CaHPZn (#186) was studied in DFT-HSE06, where its calculated Eg^dir equals 2.934 eV.